DFT results

Crystal, Symmetry, Method, Net magnetic moment [μB/atom]
D022 HfAl3, -, r²SCAN, 0.00
KCuS, Pnma, r2SCAN+rVV10, 0.00